First-principles data

[MACE-MPA-0 (machine-learned potential)] Ta3Ti2C5 (space group C2/m), +1.5% uniaxial strain along [010]: strain energy per atom = 4.610 meV/atom, σ_uniaxial (tensile > 0) = 8.958 GPa